Simulation summary

When an excess Nb atom in non-crystalline Ru37Ta37N26 (optimized from starting points in the largest free-volume pockets, avg. over sites) is calculated with DFT (r2SCAN) (remark: not checked against measurements; a learned potential made the glass), the solution energy (against bulk Nb) is 0.12 eV.
When the reaction CF2C(O)O* → CFC(O)O* + F* on Ir(100) is calculated with RPBE//rev-vdW-DF2 (remark: not checked against measurements), the reaction energy (each species adsorbed separately) is -0.67 eV.
We ran DFT (r2SCAN) on an O atom (bonded to 3 Ga; 2.60 Å from the defect) at interstitial H (charge -1; as H on metal; nearest metals Ga at 1.6 Å, Zn at 2.4 Å, Ga at 2.8 Å, Zn at 2.9 Å and Ga at 3.0 Å) in amorphous mixed oxide of indium, gallium and zinc in the atomic proportions 1:4:1 (remark: not checked against measurements; a learned potential made the glass; usually not the lowest form at this charge; without the cell's charged background, about 0.2 eV higher per unit of positive charge; with the core hole its sign may differ) and found that its initial-state O 1s binding-energy shift (relative to its element's mean in the defect-free film) is 0.02 eV and its initial-state O 1s binding-energy shift (relative to the same atom without the defect) is -0.52 eV.
When the reaction Rh(C2H4)2* → Rh(C2H4)* + C2H4* on Rh(100) is calculated with optB88-vdW//rev-vdW-DF2 (remark: this method puts whole depositions too far uphill), the reaction energy (each species adsorbed separately) is -0.06 eV.
We ran DFT (r2SCAN) on S-substituted InSb (F-43m, 6.25% S occupancy on the Sb site, 9.0×10²⁰ cm⁻³) (ordered neutral dopants, r2SCAN+rVV10 lattice parameters of the pristine host, spin-orbit coupling neglected) (remark: not checked against measurements) and found that its number of free electrons per dopant is 1.
We ran ωB97X-D3(BJ) on the protolytic elimination of HBr from TaH3Br2 + H2 to form TaH4Br in the gas phase and found that its reaction entropy at 298 K and 1 bar is 28.8 J/(mol K) and its zero-point contribution to the reaction enthalpy is -0.5 kJ/mol.
When the reaction Se-Se + HCl → Se-Cl + H-Se of one molecule with one Se-Se bond in amorphous GeSe2 (at one 2.4 Å bond picked for a low transition state, with the attacked Se bonded to 1 Ge and 1 Se, and the leaving Se to 1 Ge and 1 Se at an angle of 94° to the bond) is calculated with PBE0-D3(BJ) on r2SCAN+rVV10 geometries (remark: a learned potential made the glass), the calculated gap of the cell at Γ (before the molecule comes) is 2.36 eV, the calculated gap of the cell at Γ (with the molecule beside it, before it reacts) is 2.35 eV and the calculated gap of the cell at Γ (in the product) is 2.38 eV.
When an O atom (neighbours Zn at 2.00 Å (which has 4 O), In at 2.12 Å (5 O), In at 2.20 Å (4 O), Zn at 2.27 Å (5 O); 2.88 Å from the defect) at an O vacancy (charge 0; the missing O was bonded to 3 In and 1 Zn; nearest metals Zn at 1.9 Å, In at 1.9 Å, In at 2.1 Å, In at 2.3 Å and Ga at 3.3 Å) in amorphous mixed oxide of indium, gallium and zinc in the atomic proportions 2:1:3 (1 eV smearing, energy calibration from the experimental ZnO peak position) is calculated with LAK with a full core hole on r2SCAN geometries (remark: such values missed their lab check; a learned potential made the glass), the peak energy of the O K-edge absorption (5th of 5 peaks) is 546.0 eV.
When the C_O–Na_i complex in α-quartz SiO2 (P3_221, No. 154) (lowest-energy structure taken separately for each charge) is calculated with HSEsol (remark: not checked against measurements), the lowest principal value of the elastic dipole (positive if it expands the crystal) (charge -1, Fermi level at the valence band top) is 1.1 eV, the middle principal value of the elastic dipole (positive if it expands the crystal) (charge -1, Fermi level at the valence band top) is 5.0 eV and the highest principal value of the elastic dipole (positive if it expands the crystal) (charge -1, Fermi level at the valence band top) is 9.5 eV.
We ran r2SCAN on HSE06 geometries on the C_O–Zr_Hf complex in monoclinic HfO2 (P2_1/c, No. 14) (charge -1, spin 1/2, on the O site with 4 Hf at a mean 2.20 Å, about C1 symmetry, nucleus: Zr with 6 O at 2.06 to 2.30 Å and 1 C at 2.18 Å, part of the defect, 2.18 Å from the atom with the most spin) (remark: this charge is never the stable one) and found that its quadrupole coupling eQVzz/h of ⁹¹Zr is -24.0 MHz and its net spin on the atom (in its Voronoi cell) is 0.028 electrons.
When a substrate-free Hf0.5Zr0.5O2 film 6 cation layers thick, cut parallel to the (101) plane of the tetragonal P42/nmc crystal (indexed on a 3.6 × 3.6 × 5.2 Å cell, Hf and Zr in alternate planes, bare, doped with 1 Ce for Hf per 45 Å² cell, dopants in the second cation layer) is calculated with LDA on r2SCAN+rVV10 geometries (remark: the same calculation in r2SCAN+rVV10 missed its lab check), the segregation energy from the film's middle (negative if favorable) is 0.047 eV per Ce.
We ran HSE06+D3(BJ)//r2SCAN+rVV10 on a supported Mn_6 cluster on a single layer of MoTe2 (most stable cluster geometry obtained, surface reaction not included) (remark: the same calculation in r2SCAN+rVV10 missed its lab check; an atom lies within the surface; includes the cost of raising sunken adatoms to the surface; rests on an intact structure that is metastable against reacting with the surface) and found that its binding energy per atom against isolated adatoms (positive if bound) is -0.24 eV.
When Si at the Σ7 (111) twist grain boundary in fcc Cu (most stable site, one solute atom per 1.16 nm²) is calculated with DFT (r2SCAN), the shortest Si-Cu distance from the solute is 2.43 Å, the Bader charge of the Si solute is 0.10 e and the Voronoi volume of the Si solute is 11.5 Å³.
When the polar Pca2₁ phase of HfO2 with 6.25 cat.% Sr and 12.5 cat.% Nb (fully relaxed, single Hf26Nb4Sr2O64 SQS) is calculated with r2SCAN+rVV10 (remark: not checked against measurements), the Hill bulk modulus is 203 GPa and the Hill shear modulus is 103 GPa.
When the B_Si–C_Si complex in beta-Si3N4 (P6_3/m, No. 176) (μ_tot(q = -2) = 1 μB, μ_tot(q = -3) = 0 μB) is calculated with hybrid DFT (HSE06) (remark: the pair isn't bound at some charges), the transition level above valence band (-2/-3) is 4.77 eV and the transition level below conduction band (-2/-3) is 0.99 eV.
When Si3Ge (P-4m2) with Se on 2.08% of the Si sites (7.5×10²⁰ cm⁻³) (ordered alloy, periodic array of neutral dopants, site beside 2 Si and 2 Ge, at the undoped r2SCAN lattice, site symmetry mm2, no spin-orbit coupling) is calculated with HSE06 on r2SCAN geometries (remark: not checked against measurements; another form is close in energy, and other methods may prefer it; its carriers are neither clearly free nor bound), the shift of the valence band edge on doping (aligned at the host's cores) is -0.095 eV, the spectral weight kept by the valence band edge is 97 %, the share of the valence band edge on Se is 2.0 %, the shift of the conduction band edge on doping (aligned at the host's cores) is -0.064 eV, the spectral weight kept by the conduction band edge is 97 % and the share of the conduction band edge on Se is 2.3 %.